reaction Mo((CH3)3CN)(N(CH3)2)2* → Mo(N(CH3)2)2* + (CH3)3CN* on Si-terminated hexagonal MoSi2(10-11)
functional: RPBE//rev-vdW-DF2
remark: the saddle has no imaginary mode on a rigid slab
barrier height from the adsorbed reactant to the transition state: 0.44 eV

a Si vacancy near the interface of SiO2 on the polar faces of 4H-SiC (model 4), 3.8 Å into the 4H-SiC from interface 2, the C face, (000-1), of 4H-SiC against SiO2, at a site bonded to 4 C
functional: HSE
remark: one site in one model; the defect moves or rebonds away from this site; this method missed its lab check; includes rebonding
ε_vert(0 → -1) − E_VBM of 4H-SiC: 2.96 eV
ionic relaxation energy in charge state -1 after a vertical transition from charge state 0: 0.89 eV
ε_vert(-1 → 0) − E_VBM of 4H-SiC: 1.03 eV
ionic relaxation energy in charge state 0 after a vertical transition from charge state -1: 1.04 eV
configuration-coordinate difference ΔQ between the 0 and -1 charge states: 9.6 amu^½ Å